Computed values

HSE06 on r²SCAN geometries predicts that an O atom (bonded to 3 In and 1 Ga; to 2 In and 1 Ga without the defect; 2.69 Å from the defect) at an O vacancy holding two H (charge 0; as two H on metals; the missing O was bonded to 4 In; nearest metals In at 1.9 Å, In at 2.4 Å, In at 2.6 Å, In at 3.5 Å and In at 3.6 Å) in amorphous In-Ga-Zn oxide (In:Ga:Zn = 2:1:1) (remark: such values missed their lab check; a learned potential made the glass; includes a lasting rearrangement of the glass; the sign means little, as η is near 1) has a ¹⁷O C_Q of 1.91 MHz.
PBEsol (partly with r²SCAN force constants) + T-matrix and Boltzmann transport predicts that Si on B's site in cubic BAs (space group F-43m) (charge +1, no free-carrier scattering, 1e20 defects/cm³) (remark: the same calculation in r2SCAN missed its lab check on dopants that give free carriers) has an average phonon-defect relaxation rate 1/τ at 1.5 THz, mass mismatch only of 0.014 ns⁻¹, an average phonon-defect relaxation rate 1/τ at 2 THz, mass mismatch only of 0.046 ns⁻¹, an average phonon-defect relaxation rate 1/τ at 3 THz, mass mismatch only of 0.31 ns⁻¹, an average phonon-defect relaxation rate 1/τ at 4 THz, mass mismatch only of 1.9 ns⁻¹, an average phonon-defect relaxation rate 1/τ at 6 THz, mass mismatch only of 2.6 ns⁻¹ and an average phonon-defect relaxation rate 1/τ at 8 THz, mass mismatch only of 0.62 ns⁻¹.
DFT (PBEsol) predicts that Cl interstitial migration in 4H-SiC (space group P6_3mc) (path: the lowest for long-range travel within one plane, charge -1) (remark: a rival form or path lies close; not checked against measurements) has a lowest eigenvalue of the saddle-point elastic dipole tensor relative to the orientation-averaged ground state (positive for lattice expansion) of -2.1 eV, a middle eigenvalue of ΔP = P_saddle − ⟨P_ground state⟩, with ⟨ ⟩ the average over orientations (positive for lattice expansion) of -2.0 eV and a maximum eigenvalue of the elastic dipole difference P_saddle − ⟨P_gs⟩, with ⟨ ⟩ the average over orientations (positive = expansive) of 9.6 eV.
r2SCAN meta-GGA predicts that GeTe (space group R3m) (polar rhombohedral structure, in tension along [10-10], other stresses relaxed) (remark: past the peak, where the crystal may have given way) has a lateral strain normal to both the tensile axis and [-12-10] at 2.5% elongation of -1.2 %.
rev-vdW-DF2 gives SiI adsorbed on the (010) surface of ScSi with mixed Sc/Si termination (lattice parameters c < a < b) (remark: the program warned about an electronic state; some starts fell apart, so it may be short-lived) a nearest-neighbour distance from adsorbate Si to surface Si of 2.32 Å, a minimum adsorbate–surface Si–Sc distance of 2.73 Å, a minimum adsorbate–surface I–Sc distance of 3.06 Å and a d(Si–I) in the adsorbate of 2.92 Å.
PBEsol on r²SCAN geometries gives Zn interstitial in a-Al3O3N (charge state +2, E_F at midgap, averaged over the lowest-energy site of each cell) (remark: not checked against measurements; a learned potential made the glass; the glass settled further in some cells) a solution energy with respect to elemental bulk Zn of 1.14 eV and an incorporation energy relative to an isolated Zn atom of -0.44 eV.
r²SCAN+rVV10 predicts that the reaction RuCp2 → C10H9Ru* + H* (by C-H scission, with the H going to the surface's N; RuCp2 = bis(cyclopentadienyl)ruthenium) at a full inhibitor layer of acetylacetone (enol) (bound by Hacac → C5H7O2* + ½ H2; 3.4 per nm²), less one molecule per cell, on clean (100) surface of TiN (supercell area of 1.78 nm²) (remark: not checked against measurements) has a ΔE‡ relative to the separated reactants of 1.73 eV, a barrier height measured from the adsorbed state of 2.29 eV, a ΔE_TS, inhibited minus uninhibited surface, each at its best site of 1.49 eV and an adsorbed-product state energy with respect to the isolated reactants of 1.25 eV.
rev-vdW-DF2 predicts that an ordered monolayer of the silanetriol C12H12O3Si (O-H* + R-Si(OH)3 → O-Si(OH)2R* + H2O, R = biphenyl-4-yl) on β-Si3N4(0001) terminated with 6.0 OH nm⁻² and 6.0 NH nm⁻² (coverage 4 molecules nm⁻², 2 per surface cell) (remark: this kind of calculation missed its lab check; such changes were mostly too negative; the silanes aren't cross-linked) has a change in work function after coating, taken as the vacuum-level step with band bending neglected of -2.33 eV.
HSE06 ΔSCF on r²SCAN geometries predicts that an In atom (neighbours O at 2.12, 2.12, 2.20 and 2.20 Å; H at 1.84 Å; nearest metal Ga at 3.19 Å; 1.84 Å from the defect) at an O vacancy holding two H (charge +2; as one H on metal and a hydroxyl; the missing O was bonded to 2 In, 1 Ga and 1 Zn; nearest metals In at 2.0 Å, In at 2.2 Å, Ga at 2.2 Å, Zn at 2.9 Å and Ga at 3.4 Å) in amorphous InGaZnO_x (In/Ga/Zn molar ratio 3/1/2) (remark: not checked against measurements; a learned potential made the glass; without the cell's charged background, about 0.2 eV higher per unit of positive charge) has an In 3d core-level shift (CLS) from the mean In binding energy in the pristine film of 0.52 eV.
r²SCAN+rVV10//rev-vdW-DF2 predicts that Ta(CH2)/TaSi2(10-12) (Si-terminated) (remark: the same calculation in rev-vdW-DF2 missed its lab check) has a formation energy (reference species: Ta(s), CH4(g), H2(g)) of 1.08 eV.
transition-state theory on RPBE predicts that a single Ta adatom at an A step (with a square microfacet) of Co(0001) (remark: the same calculation in r2SCAN+rVV10 missed its lab check on barriers; the prefactor is assumed, and may be tenfold off; only a scale, as the barrier is under 3 kT) has a step-down rate per path via exchange with a step-edge atom at 400 °C of 1.5e+11 s⁻¹.
DFT-LDA gives ZrO2 in the antipolar Pbca structure with a cation-site Ce doping level of 6.25% (film constrained in plane to the (111) net of the polar phase, biaxially strained by +2%, own lowest-energy orientation, alloy modeled by one Zr30Ce2O64 SQS) (remark: not checked against measurements) a smallest of the three pseudocubic lattice parameters of 5.072 Å, a length of the middle pseudocubic axis of 5.091 Å and a longest cell edge in the pseudocubic setting of 5.263 Å.
HSE06 on r²SCAN geometries predicts that an O atom (bonded to 2 In and 1 Ga; 3.20 Å from the defect) at an O vacancy holding two H (charge 0; as two H on metals; the missing O was bonded to 2 In and 2 Zn; nearest metals Zn at 2.1 Å, In at 2.2 Å, Zn at 2.6 Å, In at 3.2 Å and Ga at 3.4 Å) in InGaZnO4 (amorphous, low density, 5.24 g/cm³) (remark: such values missed their lab check; a learned potential made the glass; includes a lasting rearrangement of the glass) has a ¹⁷O C_Q of 3.56 MHz.
HSE06 hybrid DFT gives AuYSi (space group P6_3/mmc) (r²SCAN geometry) a ρ₀λ product along a (constant mean free path approximation) of 24.3 ×10⁻¹⁶ Ω m², a product of bulk resistivity and electron mean free path for current along c, with constant mean free path of 19.1 ×10⁻¹⁶ Ω m² and a ρλ product (constant mean free path, from the direction-averaged conductivity) of 22.3 ×10⁻¹⁶ Ω m².
ωB97M-V//ωB97X-D3(BJ) gives the gas-phase dissociative electron attachment e⁻ + TeH(OMe) → Te(OMe)⁻ + H (remark: not checked against measurements) a thermodynamic threshold (T = 0 K) of 0.72 eV.
TASK on r²SCAN+rVV10 geometries predicts that a parallel-plate capacitor of wurtzite-type Al0.67Sc0.33N(0001) with both Al(111) plates grounded (6 cation layers, ordered zigzag chains of the minority cation, mismatch taken up by straining the fcc Al, abrupt interfaces, no domain walls) (remark: the same calculation in HSE06 missed its lab check; the film is so thin that its interfaces distort its middle; an electrode reconstructed) has an n-type Schottky barrier with polarisation pointing away from the interface of 1.24 eV, an electron Schottky barrier height with polarization pointing toward the interface of 1.48 eV, a depth of the valence-band maximum below the electrode Fermi level (P away from the interface) of 2.67 eV and an E_F − E_V at the interface that the polarisation points towards of 2.43 eV.
r²SCAN on r²SCAN+rVV10 geometries gives an S atom (bonded to O and 2 Cl) of intact adsorbed SOCl2 on bare Si(100), with buckled dimers (p(2×2)) (coverage 0.85 per nm²) (remark: at best metastable, as a reacted form is lower; a bond of the surface opens) a S Bader charge (ground state) of 0.80 e.
ωB97M-V//ωB97X-D3(BJ) gives the gas-phase dissociation SnCl3(NHMe)⁺ → SnCl2(NHMe)⁺ + Cl (remark: not checked against measurements; the ion is at best metastable) a D(0 K) of 2.58 eV.
optB88-vdW//rev-vdW-DF2 predicts that the (101) surface of Al2Cu (space group I4/mcm) (outer planes as cut: Al/Al/Cu/Al at depths of 0.0/1.2/1.5/1.9 Å, axes: 6.0 × 6.0 × 4.9 Å) (remark: not checked against measurements) has a γ_surf (at mid-range chemical potentials) of 1.05 J m⁻².
ωB97M-V/C-PCM//B3LYP-D4 predicts that the aqueous cleavage of the Al-O bond of AlF2(H2O)-OAl(OH)2(H2O) (a cluster model of Al2O3) by OH⁻ (3 further explicit waters, etchant at 1 mol/L, hydrolysis) (remark: this method missed its lab check; the change with temperature is unreliable; the metal has fewer neighbors than in many solids, so may react far more easily than its film; the metal may hold too few waters; ωB97M-V's barriers on metals are below measured ones; forms with a further bridge, which can be much lower, were left out) has a base-10 logarithm of the per-bond Eyring rate in s⁻¹ at 80 °C and an etchant concentration of 1 mol L⁻¹ of 11.5.
rev-vdW-DF2 gives the bond scission of adsorbed CH3NH that gives CH3* and NH* on the Al-terminated (110) surface of Al3Ta (remark: the program warned about an electronic state) a d(C–N) at the transition state for the bond being cleaved of 2.28 Å, a ν‡ (magnitude of the imaginary frequency, fixed slab) of 430 cm^-1, a Q_ads^TS (Bader, net) of -1.43 e and a ΔE_ZPE‡ for the forward reaction of -0.18 eV.
PBEsol + Boltzmann transport with a constant relaxation time predicts that Sn3Mg5K2 (space group I4/mmm) (r²SCAN geometry) (remark: the same calculation in r2SCAN missed its lab check on Hall coefficients for a constant mean free path; a component's sign depends on the scattering that is assumed; so anisotropic that a polycrystal's value can lie far from the mean; numerically unsure, as it hardly conducts in one direction) has a low-field Hall coefficient R_0 for H ∥ a at T = 295 K of -9.84 ×10⁻¹⁰ m³/C, a low-field ordinary R_H (295 K, H ∥ c) of 24.7 ×10⁻¹⁰ m³/C and a direction-averaged ordinary low-field Hall coefficient R_H at 295 K (negative for electrons) of 1.66 ×10⁻¹⁰ m³/C.
PW6B95-D3(BJ)//ωB97X-D3(BJ) predicts that the gas-phase oxidative addition Ru(CO)3 + SiH2Cl2 → Ru(SiH2Cl)Cl(CO)3 (remark: the same calculation in ωB97M-V missed its lab check on transition metals' reaction enthalpies) has an enthalpy change of the reaction at 298 K of -166.1 kJ/mol.
B2GP-PLYP-D3(BJ)//ωB97X-D3(BJ) predicts that the gas-phase dissociative ionization e⁻ + WO2Cl → WOCl⁺ + O + 2 e⁻ (remark: not checked against measurements) has a thermodynamic threshold (T = 0 K) of 15.70 eV.
LAK on r²SCAN geometries predicts that an O atom (neighbours Zn at 2.09 Å (which has 5 O), Zn at 2.14 Å (5 O), In at 2.22 Å (6 O), In at 2.25 Å (5 O); 2.76 Å from the defect) at an O vacancy holding one H (charge 0; as H on metal; the missing O was bonded to 3 In; nearest metals In at 2.0 Å, In at 2.0 Å, In at 2.7 Å, In at 3.4 Å and In at 3.5 Å) in amorphous In-Zn oxide (In:Zn = 2:1) (remark: a learned potential made the glass; it may ionize in a larger cell; this form is never the stable one in HSE06) has a site-projected s spin magnetisation (PAW sphere) of 0.005 electrons and a p contribution to the atom's net spin in its projector augmented-wave (PAW) sphere of 0.053 electrons.
r²SCAN on HSE06 geometries predicts that a substitutional Cu impurity at the Zn site (Cu_Zn) in zincite (ZnO) (charge 0, spin 1/2, about Cs symmetry, nucleus: Zn with 4 O at 1.97 Å, 3.23 Å from the atom with the most spin) (remark: its structure isn't quite that of the measured centre; the isotropic part lacks core polarization) has an a_iso(⁶⁷Zn) of -0.01 MHz and a ⁶⁷Zn anisotropic hyperfine constant b (A∥ = a + 2b) of 0.59 MHz.
rev-vdW-DF2 gives cyclo-[CCCCHCH] on Al-terminated RuAl(100) (remark: this method missed its lab check) a reaction energy of formation from gaseous CH4 and gaseous H2 of 7.05 eV.
r²SCAN-D4//ωB97X-D3(BJ) predicts that the gas-phase dissociative electron attachment e⁻ + RhCp(CO)(CNMe) → Rh(CO)(CNMe)⁻ + Cp (CNMe: methyl isocyanide) (remark: not checked against measurements) has a thermodynamic threshold (T = 0 K) of 1.84 eV.
HSE06 on r²SCAN geometries gives an In atom (bonded to 6 O at 2.12 to 2.33 Å) in amorphous InGaZnO_x (In/Ga/Zn molar ratio 2/2/1) (non-defective cell, melt-quench realization 8) (remark: such values missed their lab check, which had only other elements; a learned potential made the glass; the sign means little, as η is near 1) a ¹¹⁵In quadrupolar coupling constant C_Q of 168 MHz.
ωB97M-V/SMD//B3LYP-D4 gives the third transition state in the aqueous cleavage of the Si-Si bond of SiH(SiH3)2-SiH3 (a cluster model of silicon) by OH⁻ (3 further explicit waters, etchant at 1 mol/L, associative path; at this point: H transfer) a charge of the central Si in Knizia's intrinsic atomic orbital scheme of 0.66 e and a q_IAO(leaving Si) of -0.08 e.
rev-vdW-DF2//r²SCAN+rVV10 gives the reaction PH3(g) → PH2* + H* (dissociative adsorption; PH2 goes to the Ge atom and H to the Sn atom) at the two atoms of one dimer (bare Ge and bare Sn) on otherwise H-covered Ge(001)-2×1 (2.56 nm² cell) (remark: r2SCAN+rVV10 missed its lab check on barriers) a ΔE‡ (from the adsorbed state) of 1.03 eV, a ΔE_TS with reactants at infinite separation as reference of 0.19 eV and a reverse reaction barrier of 1.16 eV.
detailed balance with unit sticking on RPBE//rev-vdW-DF2 gives Ru(CO)4 adsorbed on Ru/Si-terminated CsCl-type RuSi(110) (remark: the same calculation in rev-vdW-DF2 missed its lab check on binding energies) a log10(k_des/s⁻¹) at 200 °C of -0.9, a log10(k_des/s⁻¹) at 300 °C of 2.4 and a log10(k_des/s⁻¹) at 400 °C of 4.6.